When Nb3V2Ru3 [Amm2] is calculated with MS-PBEl, the electronic density of states near the Fermi level (within about 0.4 eV) is 0.869 states/eV per atom.
We ran HSE06 hybrid DFT on the P_{C} defect in Hf2PbC (hafnium lead carbide) [P63/mmc, #194] (1 in 8) and found that its electronic density of states near the Fermi level (within about 0.4 eV) is 0.340 states/eV per atom.
When the Mo_{Cr} defect (14-fold site) in δ-chromium (1 in 32) is calculated with HSE06 hybrid DFT, the electronic density of states near the Fermi level (within about 0.4 eV) is 0.401 states/eV per atom.
We ran rVV10 on the Nb_{Zr} defect (next to 6 Se) in S2Se4TiZr2 [P3m1, #156] (1 in 8) and found that its electronic density of states near the Fermi level (within about 0.4 eV) is 0.373 states/eV per atom.